Calculated properties

compound	symmetry	system	method	remark	result
MoPt5	Cm	+1% biaxial strain in the (001) plane	LDA	-	density of states within about 0.2 eV of the Fermi energy 0.961 states/eV per atom; strain energy Es 2.910 meV atom⁻¹; average in-plane stress (tensile positive) 3.312 GPa
KScTi2O6	Amm2, orthorhombic	-	MACE-MPA-0+D3(BJ) (machine-learned potential)	-	mean atomic volume 11.9 Å3/atom
ordered ZnS0.5Se0.5	P3m1, trigonal	+3% isotropic strain within the (0001) plane	GGA-PBE	-	mean atomic volume 22.8 Å3/atom
AuIn2Bi2	I4mm	-	PBE+D3(BJ)	-	mean atomic volume 25.9 Å3/atom
TiSSe	P21/m, monoclinic	-	PBE+D3(BJ)	-	mean atomic volume 19.3 Å3/atom
Fe3Co2Ni	Cmmm, orthorhombic	+0.75% isotropic strain within the (010) plane	GGA-PBE	-	mean atomic volume 11.6 Å3/atom
Ba3Pb3V4S16	C2/m, monoclinic	-	HSE	-	computed direct gap Eg,dir 1.867 eV
SnPbSeTe	P21/m, monoclinic	-2.4% isotropic strain within the (100) plane	GGA-PBEsol	doubtful	strain energy Es 10.27 meV atom⁻¹
ordered AlSe0.25S0.75	P-3m1, trigonal	0% unlike-species pairs, P-3m1 ordering	MACE-MPA-0 (machine-learned potential)	doubtful: it includes the strain energy of another functional's geometry	formation energy from the elements -0.79 eV/atom
SnGeSeTe	Pmn21	+2% uniaxial strain along [001]	HSE06@PBE	-	computed electronic band gap 0.67 eV
Ir2B3	C2/m, monoclinic	-	r²SCAN	-	density of states within about 0.2 eV of the Fermi energy 0.294 states/eV per atom
delafossite YCuO2	R-3m, rhombohedral	-	GGA-PBE	without LO-TO splitting	top zone-centre optical mode 651 cm^-1